Computed values

crystal	system	method	remark	log10 of the forward rate coefficient in s⁻¹ at 200 °C	log10 of the forward rate coefficient in s⁻¹ at 300 °C	log10 of the forward rate coefficient in s⁻¹ at 400 °C
reaction SiH3N(CH3)2* → SiH2N(CH3)2* + H* on Si-terminated PtSi(011) (axes b < a < c) precovered with 3.8 CH3 per nm²	1.58 nm² cell	harmonic transition-state theory on RPBE//rev-vdW-DF2	may be too fast, as any rise to the separated fragments isn't counted; the reactant is unbound in this method, so this means little	7.4	8.2	8.8